Computed values

formula, symmetry, theory, result
CaCuTeF, P4/nmm, r²SCAN, electron density of states mass 3.7 m_e; effective density of conduction states at 300 K 1.8e+20 per cm³; distance to the next conduction band 0.00 eV; hole mass 0.72 m_e; hole density of states mass 5.0 m_e; effective density of valence states at 300 K 2.8e+20 per cm³
C10H14FN5O5, P21, r2SCAN+rVV10, electron density of states mass 12 m_e; effective density of conduction states at 300 K 1.1e+21 per cm³; distance to the next conduction band 0.00 eV; hole mass 8.8 m_e; hole density of states mass 6.4 m_e; effective density of valence states at 300 K 4.1e+20 per cm³
Ag6MgF8, R-3, r²SCAN, electron density of states mass 0.51 m_e; effective density of conduction states at 300 K 9.2e+18 per cm³; distance to the next conduction band 4.35 eV; hole mass 14 m_e; hole density of states mass 23 m_e; effective density of valence states at 300 K 2.7e+21 per cm³
Rb2TlPaTe4, P2/m, r2SCAN+rVV10, electron density of states mass 15 m_e; effective density of conduction states at 300 K 1.5e+21 per cm³; distance to the next conduction band 0.00 eV; hole mass 0.76 m_e; hole density of states mass 0.93 m_e; effective density of valence states at 300 K 2.2e+19 per cm³
Cs2IrCl2F4, I4/mmm, r2SCAN+rVV10, electron density of states mass 9.4 m_e; effective density of conduction states at 300 K 7.2e+20 per cm³; distance to the next conduction band of its spin 2.13 eV; distance to the conduction bottom of the other spin 1.77 eV; hole mass 4.1 m_e; hole density of states mass 4.2 m_e
TlSrRhF6, Imma, r²SCAN, electron density of states mass 3.8 m_e; effective density of conduction states at 300 K 1.8e+20 per cm³; distance to the next conduction band 0.98 eV; hole mass 5.9 m_e; hole density of states mass 4.9 m_e; effective density of valence states at 300 K 2.7e+20 per cm³
RbLiSeO4, P63, r²SCAN, electron density of states mass 0.64 m_e; effective density of conduction states at 300 K 1.3e+19 per cm³; distance to the next conduction band 0.93 eV; hole mass 7.3 m_e; hole density of states mass 12 m_e; effective density of valence states at 300 K 1.1e+21 per cm³
LiGaSi2O6 clinopyroxene, C2/c, r²SCAN, electron density of states mass 0.46 m_e; effective density of conduction states at 300 K 7.8e+18 per cm³; distance to the next conduction band 2.55 eV; hole mass 4.3 m_e; hole density of states mass 6.9 m_e; effective density of valence states at 300 K 4.6e+20 per cm³
chalcopyrite AgGaS2, I-42d, r²SCAN, electron density of states mass 0.18 m_e; effective density of conduction states at 300 K 2e+18 per cm³; distance to the next conduction band 1.49 eV; hole mass 1.0 m_e; hole density of states mass 1.2 m_e; effective density of valence states at 300 K 3.3e+19 per cm³
NaAg2YBr6, R3, r2SCAN+rVV10, electron density of states mass 0.36 m_e; effective density of conduction states at 300 K 5.4e+18 per cm³; distance to the next conduction band 0.81 eV; hole mass 1.6 m_e; hole density of states mass 7.4 m_e; effective density of valence states at 300 K 5.1e+20 per cm³
Rb2CrI5, Cm, r2SCAN+U+rVV10, electron density of states mass 3.1 m_e; effective density of conduction states at 300 K 1.3e+20 per cm³; distance to the next conduction band of its spin 0.74 eV; hole mass 0.98 m_e; hole density of states mass 3.3 m_e; effective density of valence states at 300 K 1.5e+20 per cm³
KTl2Sn2Br7, Imm2, r2SCAN+rVV10, electron density of states mass 2.3 m_e; effective density of conduction states at 300 K 8.6e+19 per cm³; distance to the next conduction band 0.00 eV; hole mass 0.39 m_e; hole density of states mass 3.5 m_e; effective density of valence states at 300 K 1.6e+20 per cm³
Eu(HF)(BF4)2F, P21/m, r²SCAN, electron density of states mass 13 m_e; effective density of conduction states at 300 K 1.1e+21 per cm³; distance to the next conduction band of its spin 0.00 eV; distance to the conduction bottom of the other spin 3.77 eV; hole mass 23 m_e; hole density of states mass 9.0 m_e
Fr2RbAlCl6, Fm-3m, r2SCAN+rVV10, electron density of states mass 0.37 m_e; effective density of conduction states at 300 K 5.7e+18 per cm³; distance to the next conduction band 0.91 eV; hole mass 4.0 m_e; hole density of states mass 13 m_e; effective density of valence states at 300 K 1.1e+21 per cm³
Sr2ZnF6, P21/c, r²SCAN, electron density of states mass 0.54 m_e; effective density of conduction states at 300 K 1e+19 per cm³; distance to the next conduction band 2.07 eV; hole mass 23 m_e; hole density of states mass 17 m_e; effective density of valence states at 300 K 1.7e+21 per cm³
Li2Sr5Cl12, C2/m, r2SCAN+rVV10, electron density of states mass 0.46 m_e; effective density of conduction states at 300 K 7.9e+18 per cm³; distance to the next conduction band 0.30 eV; hole mass 2.1 m_e; hole density of states mass 6.2 m_e; effective density of valence states at 300 K 3.9e+20 per cm³
CoSn2F11, Ibam, r2SCAN+U, electron density of states mass 29 m_e; effective density of conduction states at 300 K 3.9e+21 per cm³; distance to the next conduction band of its spin 0.90 eV; hole mass 11 m_e; hole density of states mass 7.7 m_e; effective density of valence states at 300 K 5.3e+20 per cm³
SrZn(AsO4)(OH), P212121, r²SCAN, electron density of states mass 0.41 m_e; effective density of conduction states at 300 K 6.6e+18 per cm³; distance to the next conduction band 1.40 eV; hole mass 2.3 m_e; hole density of states mass 3.5 m_e; effective density of valence states at 300 K 1.6e+20 per cm³
RbBe2(BO3)F2, R-3c, r²SCAN, electron density of states mass 0.55 m_e; effective density of conduction states at 300 K 1e+19 per cm³; distance to the next conduction band 0.92 eV; hole mass 3.4 m_e; hole density of states mass 6.5 m_e; effective density of valence states at 300 K 4.1e+20 per cm³
BaSr(CN2)Cl2, Cm, r²SCAN, electron density of states mass 0.51 m_e; effective density of conduction states at 300 K 9e+18 per cm³; distance to the next conduction band 0.46 eV; hole mass 5.9 m_e; hole density of states mass 10 m_e; effective density of valence states at 300 K 7.9e+20 per cm³
RbNaPuBr6, P-31c, r2SCAN+rVV10, electron density of states mass 13 m_e; effective density of conduction states at 300 K 1.2e+21 per cm³; distance to the next conduction band of its spin 0.00 eV; distance to the conduction bottom of the other spin 1.13 eV; hole mass 5.9 m_e; hole density of states mass 3.3 m_e
Cs2HgPo, Fm-3m, r2SCAN+rVV10, electron density of states mass 1.4 m_e; effective density of conduction states at 300 K 4e+19 per cm³; distance to the next conduction band 0.98 eV; hole mass 1.4 m_e; hole density of states mass 5.5 m_e; effective density of valence states at 300 K 3.2e+20 per cm³
CsCuScBr6, P1, r2SCAN+rVV10, electron density of states mass 4.7 m_e; effective density of conduction states at 300 K 2.5e+20 per cm³; distance to the next conduction band of its spin 2.44 eV; distance to the conduction bottom of the other spin 2.49 eV; hole mass 3.8 m_e; hole density of states mass 2.5 m_e
Li2Pu2Br7, P-1, r2SCAN+rVV10, electron density of states mass 12 m_e; effective density of conduction states at 300 K 1e+21 per cm³; distance to the next conduction band of its spin 0.06 eV; distance to the conduction bottom of the other spin 1.74 eV; hole mass 46 m_e; hole density of states mass 9.7 m_e